* VMoS$_{2}$Te$_{2}$ (space group P$\bar{6}$m2), point defect As$_{S}$, with 12.5% arsenic: PBE+D3(BJ) electronic density of states near the Fermi level (within about 0.4 eV) 0.458 states/eV per atom
* ordered Cd$_{0.5}$Zn$_{0.5}$O (space group R3m), (11$\bar{2}$0) surface, 10.1 Å slab: PBEsol surface energy σ 0.74 J/m²
* PtPdSi (space group I$\bar{4}$m2), point defect Si$_{Pt}$[0], (001) biaxial strain ε = +3%, 24-atom cell, relative to the pure elements: SevenNet-0 (machine-learned potential) E$_{form}$ 1.18 eV
* HfTaC2 (space group P4/mmm), (110) surface, 4.5 Å film: PBEsol mean nearest-neighbour distance 2.191 Å, extent of the slab's atomic coordinates along the surface normal 2.291 Å, minimum distance between any two atoms 2.131 Å